Simulation summary

r²SCAN run on Sn₂Ge₃Se₂Te₂S (space group Cm, monoclinic) (remark: doubtful: the gap is so narrow that the bands may be inverted) finished: m_h* (harmonic average over directions) = 0.210 m_e
MACE-MPA-0 (machine-learned potential) run on BaSrHgSb2 (space group Cmc21) finished: average volume per atom = 36 Å3/atom